Computed values

When a C vacancy near the interface of nitrided SiO2 on the polar faces of 4H-SiC (0.8 Å into the 4H-SiC from interface 2, the C face, (000-1), of 4H-SiC against nitrided SiO2, at a site bonded to 1 O + 3 Si) is calculated with TASK (remark: one site in one model; one charge is only metastable; the same calculation in HSE06 missed its lab check), the Fermi level above the 4H-SiC VBM at which charge states 0 and -1 have equal formation energy is 3.27 eV and the Fermi level above the 4H-SiC VBM at which charge states -1 and -2 have equal formation energy is 3.14 eV.